{"formula": "Ba2HfS4", "sg": "I4/mmm", "case": "-2.25% biaxial strain in the (001) plane, other dimensions held", "xc": "r²SCAN", "wavenumber of the lowest-lying optical phonon at the Brillouin zone centre (negative if imaginary) [cm⁻¹]": 63.27}